Computed values

[ωB97M-V/SMD//B3LYP-D4] intermediate 2 of the H₃O⁺-assisted Mo-O bond cleavage of MoO₂(OH)-OMoO₂OH, a cluster model of MoO₃, by HF in water, 3 further explicit waters, etchant at 1 mol/L, its parts already together, a path on which the metal first binds the new group; at this point: with the bond whole and a new group other than water on the metal: Mo-O Wiberg bond order (bond to the leaving group) = 0.49
[ωB97X-D3(BJ)] the gas-phase reaction HCl + SiH(OSiH3)3 → H2 + SiCl(OSiH3)3, second reactant: a molecular model of a hydride; surface modeled: silica: reaction entropy at 298 K and 1 bar = -14.4 J/(mol K)
[HSE06 ΔSCF on r2SCAN geometries] a-InGaZnO (In:Ga:Zn = 1:3:2), In atom (with a share of the trapped electrons; neighbours O at 2.12, 2.14, 2.21 and 2.33 Å; nearest metal In at 2.91 Å; 1.77 Å from the defect) at an O vacancy (charge 0; the missing O was bonded to 2 In and 1 Ga; nearest metals In at 1.3 Å, In at 1.8 Å, Ga at 2.9 Å, Zn at 3.3 Å and Zn at 3.5 Å) (remark: not checked against measurements; a learned potential made the glass): core-level In 3d binding-energy shift (relative to its element's mean in the defect-free film) = -0.27 eV
[HSE06] anatase TiO₂ [I4₁/amd], Zn_Ti, charge -1, spin 1/2, about C2v symmetry, nucleus: Ti with 6 O at 1.84 to 2.07 Å, 2.07 Å from the atom with the most spin, mean of 2 alike (remark: this charge is never the stable one): principal ⁴⁷Ti hyperfine value (smallest in size) = 3.05 MHz, principal ⁴⁷Ti hyperfine value (middle in size) = 3.52 MHz, principal ⁴⁷Ti hyperfine value (largest in size) = 3.67 MHz, core-polarization part of the isotropic ⁴⁷Ti hyperfine coupling = -1.14 MHz
[r2SCAN ΔSCF on HSE06 geometries] Si₃N₄/Al₀.₂₅Ga₀.₇₅N stack with interfaces on the polar Al₀.₂₅Ga₀.₇₅N faces, N atom (bonded to 2 Al at 1.80 to 1.81 Å and 1 Ga at 1.84 Å; 0.0 Å from the defect's centre; 0.9 Å into the Al0.25Ga0.75N from the interface at the N face (000-1) of Al0.25Ga0.75N) at an N dangling bond (backed by two Al and one Ga) (charge -1; 0.9 Å into the Al0.25Ga0.75N from the interface at the N face (000-1) of Al0.25Ga0.75N) in a stack (remark: atoms' shifts narrowly missed their lab check; one small model of the interface): core-level N 1s binding-energy shift (relative to the same atom without the defect) = -2.93 eV
[ωB97X-D3(BJ)] gaseous Cu(Me-amd)2⁺, triplet, cation of: bis(N,N'-dimethylacetamidinato)copper (remark: a ground state's spin is unsure): shortest Cu-N distance (center to ligand) = 1.956 Å, longest Cu-N distance (center to ligand) = 2.072 Å, smallest N-Cu-N angle = 63 degrees, largest N-Cu-N angle = 177 degrees
[PBEsol on HSE06 geometries] monoclinic HfO₂, Os_Hf, charge +1, spin 3/2, about C1 symmetry, nucleus: Hf with 7 O at 2.03 to 2.33 Å, 3.37 Å from the atom with the most spin: net spin on the atom (in its Voronoi cell) = 0.010 electrons
[optB86b-vdW] monolayer InSe on a polar monolayer of α-In2Se3, 1×1 on 1×1 cells, the polar layer strained to fit, as the polar layer's dipole switches from away from InSe to toward it (remark: not checked against measurements; sensitive to the choice of valence shells): change in energy = 0.96 meV/Å²
[HSE06] α-quartz SiO₂ [P3₂21], Cuᵢ-Zr_Si pair, charge +2, spin 1/2, about C1 symmetry, nucleus: O with 2 Si at 1.68 Å and 1 Cu at 1.92 Å, 1.92 Å from the atom with the most spin: isotropic ¹⁷O hyperfine coupling a = -29.5 MHz, axial ¹⁷O hyperfine coupling b (A∥ = a + 2b) = -8.64 MHz, quadrupole coupling eQVzz/h of ¹⁷O = 5.28 MHz, field-gradient asymmetry η = 0.51, net spin on the atom (in its Voronoi cell) = 0.043 electrons, net s spin on the atom (in its PAW sphere) = 0.004 electrons
[r²SCAN] Ti substituting for Al at the coincidence interface of Al3Sc(111) with N-terminated WC-type TaN(0001), substituting on the most compressed Al site, one solute atom per 0.87 nm², matched at 1:4 surface cells, rotated by 0°, TaN strained by -1.6% and -1.6% (remark: not checked against measurements; an idealized interface, with no sites tried inside the TaN; the solute has traded sites with a host atom; the solute relaxes over 1 Å off that site): segregation energy from a substitutional site in bulk Al3Sc (negative if bound) = -1.23 eV
[r²SCAN] TaAl₃ [I4/mmm], D022 structure, under a constant hydrostatic pressure of 4 GPa, in shear on (001) along [010], other stresses relaxed, stress and strain counted from the hydrostatic state: volume change (at 1.4% shear strain) = 0.0 %, volume change (at 3.5% shear strain) = 0.1 %, volume change (at 7% shear strain) = 0.4 %, volume change (at 10.5% shear strain) = 1.0 %, volume change (at 14% shear strain) = 1.6 %, volume change (at 17.5% shear strain) = 2.5 %
[RPBE//rev-vdW-DF2] O-transfer step from adsorbed CHCHCCHO to the Ir(100) surface, CHCHCCHO* → CHCHCCH* + O* (remark: not checked against measurements): reaction energy (each species adsorbed separately) = -0.04 eV
[LAK on r2SCAN geometries] amorphous In-Ga oxide (In:Ga = 1:2), O atom (bonded to 3 In; 3.99 Å from the defect) at interstitial H (charge +1; as a hydroxyl; nearest metals Ga at 2.4 Å, In at 2.8 Å, Ga at 2.8 Å, In at 3.0 Å and Ga at 3.1 Å) (remark: such values missed their lab check; a learned potential made the glass): quadrupole coupling C_Q of ¹⁷O = 5.10 MHz
[r2SCAN+rVV10] Mo(CO)₆ over fluorinated rutile SnO₂(110) bearing F at 4.7 nm⁻² in terminal and 4.7 nm⁻² in bridging sites, coverage 0.78 per nm², intact (remark: the gap nearly closes, so it's sensitive to the cell and method): deformation energy of the surface = 0.06 eV, deformation energy of the adsorbate = 0.03 eV, interaction energy of the deformed adsorbate and surface = -0.85 eV, nonlocal dispersion term of the adsorption energy = -0.37 eV
[harmonic transition-state theory on rev-vdW-DF2] SiCl₄* dissociation into SiCl₃* and Cl* on Si-terminated Mo₃Si(110) with 8.9 preadsorbed C atoms per nm², 1.35 nm² cell (remark: this method missed its lab check on clean surfaces' barriers; the surface itself rearranges; an adsorbed state may be short-lived; may include a further rebuilding of the surface; a lower path may have been missed): log10 of the backward rate constant in s⁻¹ (300 °C, per site at unit coverages) = -2.7
[HSE06] Sb on Si's site near the interface of SiO2 on Si(001) (model 3), 1.2 Å into the amorphous SiO2 from interface 2, at a site bonded to 4 O, Fermi level at the VBM of Si, against rhombohedral Sb and Si (remark: one site in one model; includes a wider rearrangement of the stack; not checked against measurements): formation energy (charge -1) = 6.16 eV